Simulation summary

thermally driven ALD of CoAl on CoAl(110) (Al/Co termination) with Co(Me-amd)2 in the first half-reaction and AlH(CH3)2 in the second, doses: 10 Pa for 2 s then 100 Pa for 10 s, with 5 s purges, Me-amd: N,N'-dimethylacetamidinate by a mean-field microkinetic model on r2SCAN+rVV10//rev-vdW-DF2 (worse than guessing on published processes) (remark: this model missed its lab check; the model has no sink for the precursor's carbon, so any that stays limits growth; the precursor may be bound too weakly, as this method favours another spin; the slab's lower magnetic state isn't used; no growth of CoAl, with solid C favoured; that may be false, as this functional puts deposition too far uphill; the co-reactant alone keeps depositing its own metal; not yet steady) => net Al atom uptake per ALD cycle at 200 °C 0.32 atoms/nm², net Co atom uptake per ALD cycle at 200 °C 0.00 atoms/nm²
thermal ALD of TiAl on Al-terminated γ-TiAl(110) from Ti(C6H6)2, then Al(CH3CH(CH2)CH3)3, doses: 10 Pa for 2 s then 100 Pa for 10 s, with 5 s purges by a mean-field microkinetic model on r2SCAN+rVV10//rev-vdW-DF2 (worse than guessing on published processes) (remark: this model missed its lab check; the model has no sink for the precursor's carbon, so any that stays limits growth; saturation is unsure, as dense layers rebuild the surface; the slab's lower magnetic state isn't used; no growth of TiAl, with solid C favoured; that may be false, as this functional puts deposition too far uphill; the co-reactant alone keeps depositing its own metal) => net Al atom uptake per ALD cycle at 300 °C 0.00 atoms/nm², net Ti atom uptake per ALD cycle at 300 °C 0.00 atoms/nm²
thermal ALD cycle Ta(CH3)3Cl2 → purge → AlI3 → purge → H2 → purge for Al3Ta on the Al-terminated (110) surface of Al3Ta, doses: 10 Pa for 2 s then 100 Pa for 10 s then 100 Pa for 10 s, with 5 s purges by a mean-field microkinetic model on optB88-vdW//rev-vdW-DF2 (worse than guessing on published processes) (remark: this model missed its lab check; growth from the precursor alone may be false; the model has no sink for the precursor's carbon, so any that stays limits growth; saturation is unsure, as dense layers rebuild the surface; no growth of Al3Ta, with solid TaC favoured; that may be false, as this functional puts deposition too far uphill; the precursor alone deposits more if its residues can form a compound) => net Al atom uptake per ALD cycle at 400 °C 0.00 atoms/nm², net Ta atom uptake per ALD cycle at 400 °C 0.037 atoms/nm²
thermal ALD of Al3Sc on Al/Sc-terminated Al3Sc(111) from Sc(MeCp)3, then AlH(CH3)2, doses: 10 Pa for 2 s then 100 Pa for 10 s, with 5 s purges by a mean-field microkinetic model on optB88-vdW//rev-vdW-DF2 (worse than guessing on published processes) (remark: this model missed its lab check; growth from the precursor alone may be false; the precursor already loosens a ligand as it lands; the model has no sink for the precursor's carbon, so any that stays limits growth; the cycles deposit an excess of the co-reactant's metal, with solid C favoured; the co-reactant alone keeps depositing its own metal) => net Al atom uptake per ALD cycle at 200 °C 770 atoms/nm², net Sc atom uptake per ALD cycle at 200 °C 0.00 atoms/nm², net Al atom uptake per ALD cycle at 300 °C 35000 atoms/nm², net Sc atom uptake per ALD cycle at 300 °C 0.00 atoms/nm²
thermal atomic layer deposition of IrAl on the Al/Ir-terminated IrAl(110) surface with IrCl(CO)3 followed by Al(N(CH3)2)3 and finally H2, doses: 10 Pa for 2 s then 100 Pa for 10 s then 100 Pa for 10 s, with 5 s purges by a mean-field microkinetic model on RPBE//rev-vdW-DF2 (worse than guessing on published processes) (remark: this model missed its lab check; growth from the precursor alone may be false; the model has no sink for the precursor's carbon, so any that stays limits growth; saturation is unsure, as dense layers rebuild the surface; self-limited growth, off the film's composition) => net Al atom uptake per ALD cycle at 100 °C 0.00 atoms/nm², net Ir atom uptake per ALD cycle at 100 °C 0.92 atoms/nm², net Al atom uptake per ALD cycle at 200 °C 0.00 atoms/nm², net Ir atom uptake per ALD cycle at 200 °C 7.9 atoms/nm², net Al atom uptake per ALD cycle at 300 °C 0.00 atoms/nm², net Ir atom uptake per ALD cycle at 300 °C 9.6 atoms/nm²
RhAl film grown by thermal ALD from successive Rh(CH2CHCH2)(CO)2, Al(CH3)2Cl and H2 exposures, in that order, on Al/Rh-terminated RhAl(110), doses: 10 Pa for 2 s then 100 Pa for 10 s then 100 Pa for 10 s, with 5 s purges by a mean-field microkinetic model on optB88-vdW//rev-vdW-DF2 (worse than guessing on published processes) (remark: this model missed its lab check; the model has no sink for the precursor's carbon, so any that stays limits growth; self-limited growth, with solid C favoured; not yet steady) => net Al atom uptake per ALD cycle at 100 °C 0.33 atoms/nm², net Rh atom uptake per ALD cycle at 100 °C 0.46 atoms/nm²
thermal ALD of CuAl2 on Al-terminated θ-CuAl2(001) from [Cu(iPr-amd)]2, then Al(CH3)3, then H2, doses: 10 Pa for 2 s then 100 Pa for 10 s then 100 Pa for 10 s, with 5 s purges, iPr-amd: N,N'-diisopropylacetamidinate by a mean-field microkinetic model on RPBE//rev-vdW-DF2 (worse than guessing on published processes) (remark: this model missed its lab check; the precursor already loosens a ligand as it lands; the model has no sink for the precursor's carbon, so any that stays limits growth; saturation is unsure, as dense layers rebuild the surface; no growth of CuAl2, with solid C favoured; that may be false, as this functional puts deposition too far uphill; not yet steady) => net Al atom uptake per ALD cycle at 100 °C 0.00 atoms/nm², net Cu atom uptake per ALD cycle at 100 °C 0.00 atoms/nm²
thermal ALD of RuAl on Al-terminated RuAl(100) from Ru(dmbd)(CO)3, then Al(N(CH3)2)3, then H2, doses: 10 Pa for 2 s then 100 Pa for 10 s then 100 Pa for 10 s, with 5 s purges, dmbd: 2,3-dimethylbutadiene by a mean-field microkinetic model on rev-vdW-DF2 (worse than guessing on published processes) (remark: this model missed its lab check; growth from the precursor alone may be false; the model has no sink for the precursor's carbon, so any that stays limits growth; no growth of RuAl, with solid AlN favoured; that may be false, as this functional puts deposition too far uphill; the co-reactant alone keeps depositing its own metal) => net Al atom uptake per ALD cycle at 300 °C 0.49 atoms/nm², net Ru atom uptake per ALD cycle at 300 °C 0.00 atoms/nm²
NiAl film growth from NiCl2–AlH3(N(CH3)3) thermal ALD cycles on NiAl(110) terminated by both aluminum and nickel, doses: 10 Pa for 2 s then 100 Pa for 10 s, with 5 s purges by a mean-field microkinetic model on optB88-vdW//rev-vdW-DF2 (worse than guessing on published processes) (remark: this model missed its lab check; growth from the precursor alone may be false; unlimited, CVD-like growth from an endless supply of gas, off the film's composition; the amount may depend on the film's assumed reach; the co-reactant alone keeps depositing its own metal) => net Al atom uptake per ALD cycle at 400 °C 1.1e+07 atoms/nm², net Ni atom uptake per ALD cycle at 400 °C 33 atoms/nm²
thermal ALD of Al3Ti on Al-terminated Al3Ti(110) from Ti(CH3)2Cp2, then Al(CH3)3, then H2, doses: 10 Pa for 2 s then 100 Pa for 10 s then 100 Pa for 10 s, with 5 s purges by a mean-field microkinetic model on optB88-vdW//rev-vdW-DF2 (worse than guessing on published processes) (remark: this model missed its lab check; the model has no sink for the precursor's carbon, so any that stays limits growth; saturation is unsure, as dense layers rebuild the surface; the cycles deposit an excess of the co-reactant's metal, with solid C favoured; the co-reactant alone keeps depositing its own metal) => net Al atom uptake per ALD cycle at 400 °C 2.5 atoms/nm², net Ti atom uptake per ALD cycle at 400 °C 0.00 atoms/nm²